Calculated properties

Calculations on an O atom (bonded to 1 Ga and 3 Zn; 2.79 Å from the defect) at interstitial H (charge -1; as H on metal; nearest metals Zn at 1.7 Å, Ga at 1.7 Å, Ga at 2.7 Å, Zn at 2.8 Å and Zn at 3.1 Å) in amorphous Ga-Zn oxide (Ga:Zn = 1:2) with HSE06 on r2SCAN geometries (remark: such values missed their lab check; a learned potential made the glass; usually not the lowest form at this charge) yield a ¹⁷O quadrupolar coupling constant C_Q of 1.76 MHz.
Calculations on an O atom (bonded to 1 In and 2 Ga; 2.67 Å from the defect) at an O vacancy (charge 0; the missing O was bonded to 3 Ga; nearest metals Ga at 1.9 Å, Ga at 2.2 Å, Ga at 2.4 Å, Ga at 2.6 Å and Ga at 3.9 Å) in amorphous In-Ga-O with In:Ga = 1:5 with LAK on r2SCAN geometries (remark: such values missed their lab check; a learned potential made the glass) yield a ¹⁷O quadrupolar coupling constant C_Q of 1.67 MHz.
With r2SCAN, we obtain for an O atom (bonded to 2 Ga and 1 Zn; 2.88 Å from the defect) at an O vacancy holding one H (charge -1; as H on metal; the missing O was bonded to 2 In and 2 Zn; nearest metals Zn at 1.7 Å, Zn at 1.9 Å, In at 2.4 Å, Zn at 2.5 Å and Ga at 3.2 Å) in amorphous indium gallium zinc oxide with an atomic ratio of In:Ga:Zn = 3:1:1 (remark: such values missed their lab check; a learned potential made the glass; it may ionize in a larger cell; metals trap two of the electrons, and in HSE06 such forms are almost never as stable as charge +1; includes a lasting rearrangement of the glass) a ¹⁷O quadrupolar coupling constant C_Q of 4.43 MHz and an EFG asymmetry parameter η of 0.67.
With r2SCAN, we obtain for an O atom (neighbours Zn at 1.89 Å (which has 3 O), Zn at 1.98 Å (4 O), Zn at 2.13 Å (4 O), Zn at 2.15 Å (4 O); 1.61 Å from the defect) at an O vacancy (charge +2; the missing O was bonded to 4 Zn; nearest metals Zn at 1.9 Å, Zn at 1.9 Å, Zn at 2.1 Å, Zn at 2.3 Å and Zn at 3.4 Å) in amorphous In-Zn-O with In:Zn = 1:5 (remark: such values missed their lab check; a learned potential made the glass; includes a lasting rearrangement of the glass) a ¹⁷O quadrupolar coupling constant C_Q of -2.65 MHz and an EFG asymmetry parameter η of 0.20.
With LAK on r2SCAN geometries, we obtain for an O atom (neighbours Ga at 1.80 Å (which has 4 O), Zn at 1.93 Å (4 O), Zn at 1.93 Å (4 O); 3.3 Å from the defect) at an O vacancy holding one H (charge -1; as H on metal; the missing O was bonded to 2 Ga and 1 Zn; nearest metals Ga at 1.9 Å, Zn at 2.1 Å, Ga at 2.6 Å, Zn at 3.0 Å and Zn at 3.1 Å) in amorphous Ga-Zn-O with Ga:Zn = 1:1 (remark: such values missed their lab check; a learned potential made the glass; metals trap two of the electrons) a ¹⁷O quadrupolar coupling constant C_Q of -4.85 MHz and an EFG asymmetry parameter η of 0.62.
With LAK on r2SCAN geometries, we obtain for an O atom (bonded to 1 In, 1 Ga and 2 Zn; 3.85 Å from the defect) at interstitial H (charge -1; as H on metal; nearest metals Ga at 1.8 Å, Zn at 1.8 Å, Zn at 2.8 Å, In at 2.9 Å and Ga at 3.1 Å) in amorphous indium gallium zinc oxide with an atomic ratio of In:Ga:Zn = 1:3:2 (remark: such values missed their lab check; a learned potential made the glass; usually not the lowest form at this charge) a ¹⁷O quadrupolar coupling constant C_Q of 3.52 MHz.
Calculations on an O atom (bonded to 1 In and 3 Zn; 3.88 Å from the defect) at interstitial H (charge -1; as a hydroxyl; nearest metals In at 2.3 Å, Zn at 2.5 Å, In at 2.5 Å, In at 2.7 Å and Zn at 3.0 Å) in amorphous indium gallium zinc oxide with an atomic ratio of In:Ga:Zn = 5:1:3 with LAK on r2SCAN geometries (remark: such values missed their lab check; a learned potential made the glass; metals trap two of the electrons, and in HSE06 such forms are almost never as stable as charge +1; includes a lasting rearrangement of the glass) yield a ¹⁷O quadrupolar coupling constant C_Q of 3.30 MHz.
With LAK on r2SCAN geometries, we obtain for an O atom (bonded to 2 Ga and 2 Zn; 2.54 Å from the defect) at an O vacancy holding one H (charge -1; as H on metal; the missing O was bonded to 2 Ga and 1 Zn; nearest metals Ga at 1.4 Å, Zn at 1.8 Å, Ga at 2.2 Å, Ga at 3.1 Å and Ga at 3.2 Å) in amorphous Ga-Zn-O with Ga:Zn = 2:1 (remark: such values missed their lab check; a learned potential made the glass; metals trap two of the electrons) a ¹⁷O quadrupolar coupling constant C_Q of -3.08 MHz.
With HSE06 on r2SCAN geometries, we obtain for an O atom (bonded to 1 In and 2 Ga; to 2 In and 2 Ga without the defect; 1.73 Å from the defect) at interstitial H (charge +1; as a hydroxyl; nearest metals In at 2.4 Å, In at 2.6 Å, In at 2.7 Å, Ga at 2.8 Å and Ga at 2.8 Å) in amorphous indium gallium zinc oxide with an atomic ratio of In:Ga:Zn = 4:1:1 (remark: such values missed their lab check; a learned potential made the glass; includes a lasting rearrangement of the glass) a ¹⁷O quadrupolar coupling constant C_Q of 4.41 MHz.
With r2SCAN, we obtain for an O atom (bonded to 3 Ga; 2.84 Å from the defect) at an O vacancy holding one H (charge -1; as H on metal; the missing O was bonded to 3 Ga; nearest metals Ga at 1.6 Å, Ga at 1.9 Å, Ga at 2.1 Å, Ga at 3.2 Å and Ga at 3.4 Å) in amorphous-phase Ga2O3 (remark: such values missed their lab check; a learned potential made the glass; metals trap two of the electrons) a ¹⁷O quadrupolar coupling constant C_Q of 5.73 MHz and an EFG asymmetry parameter η of 0.40.
With HSE06 on r2SCAN geometries, we obtain for an O atom (bonded to 2 In, 1 Ga and 1 Zn; 3.96 Å from the defect) at interstitial H (charge +1; as a hydroxyl; nearest metals Zn at 2.5 Å, In at 2.6 Å, Zn at 2.7 Å, Ga at 2.9 Å and Zn at 2.9 Å) in amorphous indium gallium zinc oxide with an atomic ratio of In:Ga:Zn = 2:1:1 (remark: such values missed their lab check; a learned potential made the glass; includes a lasting rearrangement of the glass) a ¹⁷O quadrupolar coupling constant C_Q of -3.58 MHz.
With LAK on r2SCAN geometries, we obtain for an O atom (bonded to 3 Ga; 2.65 Å from the defect) at an O vacancy holding one H (charge +1; as H on metal; the missing O was bonded to 2 Ga and 1 Zn; nearest metals Ga at 2.0 Å, Ga at 2.0 Å, Zn at 2.6 Å, Ga at 3.1 Å and Ga at 3.3 Å) in amorphous Ga-Zn-O with Ga:Zn = 5:1 (remark: such values missed their lab check; a learned potential made the glass) a ¹⁷O quadrupolar coupling constant C_Q of 5.64 MHz.